{"compound": "CdSiTe3", "space_group": "C2/m", "method": "r2SCAN+rVV10", "formation energy [eV atom⁻¹]": -0.07}
{"compound": "dysprosium vanadate", "space_group": "I41/a", "method": "DFT-r2SCAN", "formation energy [eV atom⁻¹]": -3.29}
{"compound": "Bi2Mg16Cd7Te23", "space_group": "P1", "method": "HSEsol", "formation energy [eV atom⁻¹]": -0.78}
{"compound": "Pd7Se4", "space_group": "P21212", "method": "DFT-r2SCAN", "formation energy [eV atom⁻¹]": -0.30}
{"compound": "AlFe4Sb2Ta3", "space_group": "P3m1", "method": "DFT-r2SCAN", "formation energy [eV atom⁻¹]": -0.15}
{"compound": "IrPt3Sb4", "space_group": "P-3m1", "method": "DFT-r2SCAN", "formation energy [eV atom⁻¹]": -0.38}
{"compound": "LiLa2NbO6", "space_group": "P21/c", "method": "DFT-HSE06", "formation energy [eV atom⁻¹]": -3.16}
{"compound": "NbTeCl", "space_group": "C2/m", "method": "r2SCAN+D4", "formation energy [eV atom⁻¹]": -1.06}
{"compound": "As8Sr3Te3", "space_group": "C2/m", "method": "r2SCAN+rVV10", "formation energy [eV atom⁻¹]": -0.82}
{"compound": "AlN3Sr3", "space_group": "P21/c", "method": "r2SCAN+rVV10", "formation energy [eV atom⁻¹]": -1.07}
{"compound": "Ni8Si13Zn3", "space_group": "R-3", "method": "DFT-r2SCAN", "formation energy [eV atom⁻¹]": -0.36}
{"compound": "BiLa3Se3", "space_group": "P213", "method": "DFT-r2SCAN", "formation energy [eV atom⁻¹]": -2.02}
{"compound": "Ru2SnTm2", "space_group": "P4/mbm", "method": "DFT-r2SCAN", "formation energy [eV atom⁻¹]": -0.53}
{"compound": "GeHfZr2", "space_group": "P42/n", "method": "DFT-PBEsol", "formation energy [eV atom⁻¹]": -0.56}
{"compound": "CuI", "space_group": "Cmcm", "method": "optB86b-vdW", "formation energy [eV atom⁻¹]": -0.09, "experiment": "CuI (F-43m): formation enthalpy = -67.8 kJ/mol (298.15 K)"}
{"compound": "Ag6Au17Ni", "space_group": "Immm", "method": "DFT-r2SCAN", "formation energy [eV atom⁻¹]": -0.03}